First-principles data

We ran PBEsol on W3Pb (Pm-3n) and found that its bulk modulus is 248 GPa.
We ran PBEsol on La2Rh4FeSb3 (P-4m2) (on the lattice of La2Rh4FeAs3) and found that its bulk modulus is 238 GPa.
We ran SevenNet-l3i5 (machine-learned potential) on Pd5AuCd2 (I4/mmm) and found that its bulk modulus is 135 GPa.
We ran optB86b-vdW on PtIn4 (Im-3m) and found that its bulk modulus is 55 GPa.
We ran SevenNet-l3i5 (machine-learned potential) on Cs2KWBrCl5 (I4mm) and found that its bulk modulus is 15 GPa.
We ran SevenNet-0 (machine-learned potential) on Tl2TeO4 (I4/mmm) (remark: doubtful: it relaxed to a cell whose proportions differ from the given one's by over 8%) and found that its bulk modulus is 25 GPa.
We ran r2SCAN on Ti2Cd (P63/mmc) and found that its bulk modulus is 104 GPa.
We ran PET-OMat-S (machine-learned potential) on ScTiFe2 (P4/mmm) and found that its bulk modulus is 139 GPa.
We ran PET-OMat-S (machine-learned potential) on Li2ZnSiS2Te2 (C2) and found that its bulk modulus is 36 GPa.
When AgTaO3 (Pm-3m) (on the lattice of KTaO3) is calculated with PBEsol, the bulk modulus is 197 GPa.
We ran r2SCAN on In4AlPAs4 (Imm2) and found that its bulk modulus is 63 GPa.
We ran PBEsol on LuCu6S8 (Fm-3m) and found that its bulk modulus is 74 GPa.
We ran HSE06 on Al6PAs5 (R3) and found that its bulk modulus is 79 GPa.
When NaLi2MoO4 (I-42m) is calculated with PET-OMat-S (machine-learned potential) (remark: doubtful: it relaxed to a cell whose proportions differ from the given one's by over 8%), the bulk modulus is 47 GPa.
We ran PET-OMat-S (machine-learned potential) on NbCo2Ag (Pm-3m) and found that its bulk modulus is 154 GPa.
When Ru3Co2Ga5 (R-3m) is calculated with MACE-MPA-0 (machine-learned potential), the bulk modulus is 184 GPa.